Task: estimate the r2SCAN result for Sc5FePd4 [P4/mmm, no. 123].
Answer: K0 122 GPa